Calculated properties

RPBE predicts that the (100) surface of CSi2 (space group Imm2) (4.8 Å film) has a density of states within about 0.2 eV of the Fermi level of 0.548 states/eV per atom. vdW-DF-cx gives Nb substituting for Hf in HfSnS3Se (space group P3m1) (1 in 4) (remark: doubtful) a net spin moment of the cell of 0.009 μB and a largest spin moment on one atom of 0.005 μB.